When Ag₂In₄Ni₂Bi₃Sb (space group C2, monoclinic) is calculated with MACE-MPA-0 (machine-learned potential) (remark: doubtful: the cell and its end members may not have kept one structure), the energy of mixing from AgIn2NiBi2 and AgIn2NiSb2 in the F222 structure is -3.091 meV/atom. When Ag₂In₄Ni₂BiSb₃ (space group C2, monoclinic) is calculated with PBEsol (remark: doubtful: the cell and its end members may not have kept one structure), the energy of mixing from AgIn2NiBi2 and AgIn2NiSb2 in the F222 structure is -3.124 meV/atom.